We ran optB88-vdW on Al2In2N3Sb (P3m1) (-1% (0001) biaxial strain) and found that its density of electronic states g(E) within roughly 0.2 eV on either side of the Fermi level is 0.134 states/eV per atom.
We ran DFT-LDA on TiTaRu2 (P4/mmm) (remark: doubtful: it includes the strain energy of another functional's geometry) and found that its heat of formation is -0.5 eV atom⁻¹.
When ferroelectric caesium dihydrogen phosphate (-2.4% (001) biaxial strain) is calculated with r2SCAN meta-GGA, the strain energy per atom is 3.544 meV/atom and the mean in-plane stress σ∥ (positive = tensile) is -1.694 GPa.
We ran HSE06@PBE on a nanosheet of zirconium disulphide (at the lattice parameters of ZrSe2) and found that its ionization potential (IP) is 7.4 eV.